Simulation summary

Q: What does r2SCAN shifted to the HSE06 gap + spin-orbit coupling give for PbTl<sub>2</sub>K<sub>2</sub>Cl<sub>6</sub> (C2/m)?
A: The refractive index for 589 nm light polarised at an angle of 29° to the a-axis is 1.91, the refractive index at 589 nm for light polarized along b is 1.96 and the principal index of refraction at λ = 589 nm with vibration direction 48° from c is 1.98.

Q: What does r2SCAN shifted to the HSE06 gap give for ThSiO4 (P21/c)?
A: The refractive index at 589 nm for light polarized along b is 1.87, the principal index of refraction at λ = 589 nm with vibration direction 56° from c is 1.87 and the refractive index for 589 nm light polarised at an angle of 21° to the a-axis is 1.88.
Experimentally, ThSiO4 (P21/c) has a refractive index of 1.9 (huttonite (monazite type), single crystal, at 589 nm, mean index, natural mineral).

Task: estimate the r2SCAN shifted to the HSE06 gap result for Sb3O(PO4)3 (P21/m).
Answer: refractive index for 589 nm light polarised at an angle of 34° to the a-axis 1.78, principal index of refraction at λ = 589 nm with vibration direction 36° from c 1.86 and refractive index at 589 nm for light polarized along b 2.03

Q: What does r2SCAN shifted to the HSE06 gap give for IrNaKF<sub>6</sub> (P312)?
A: The refractive index at 589 nm (E ⊥ c) is 1.52 and the refractive index along the c axis at 589 nm is 1.47.

Q: What does r2SCAN shifted to the HSE06 gap + spin-orbit coupling give for BiOAt (P4/nmm)?
A: The refractive index at 589 nm (E ⊥ c) is 3.50 and the refractive index along the c axis at 589 nm is 3.47.

Q: What does r2SCAN+rVV10 shifted to the HSE06 gap give for AcLi<sub>2</sub>CsSb<sub>2</sub> (P-3m1)?
A: The refractive index at 589 nm (E ⊥ c) is 4.43 and the refractive index along the c axis at 589 nm is 3.52.

Task: estimate the r2SCAN shifted to the HSE06 gap result for RuP<sub>2</sub>O<sub>7</sub> (P-1).
Answer: principal refractive index at 589 nm (40° from b) 1.93, principal index of refraction at λ = 589 nm with vibration direction 21° from c 2.05 and refractive index for 589 nm light polarised at an angle of 28° to the a-axis 2.14

Task: estimate the r2SCAN shifted to the HSE06 gap result for double perovskite NaPr<sub>2</sub>IrO<sub>6</sub>.
Answer: principal index of refraction at λ = 589 nm with vibration direction 3° from c 2.16, refractive index at 589 nm nearly parallel to a* 2.36 and refractive index at 589 nm for light polarized along b 2.84